First-principles data

We ran DFT (LDA) on Cu3Au-type VIr$_3$ (3 GPa) and found that its density of states within about 0.2 eV of the Fermi level is 0.564 states/eV per atom and its mean Fermi velocity is 4.710 10⁵ m/s.
When RhIr$_7$ [Fm$\bar{3}$m, cubic] is calculated with hybrid DFT (HSE06), the density of states within about 0.2 eV of the Fermi level is 0.772 states/eV per atom, the shear modulus (Hill average) is 247.4 GPa, the Young's modulus (Hill average) is 611.4 GPa, the elastic constant C11 is 652.4 GPa, the elastic constant C12 is 252.2 GPa and the elastic constant C44 is 285.0 GPa.
We ran hybrid DFT (HSE06) on AlYGaSn [Pmmm, orthorhombic] (remark: doubtful) and found that its density of states within about 0.2 eV of the Fermi level is 0.261 states/eV per atom.
We ran DFT-PBEsol on PrNiB$_2$ [Amm2, orthorhombic] (in the PrNiC$_2$ lattice) and found that its density of states within about 0.2 eV of the Fermi level is 2.203 states/eV per atom, its mean Fermi velocity is 0.692 10⁵ m/s, its spin polarisation near the Fermi level is 61.26 % and its largest spin moment on one atom is 1.573 μB.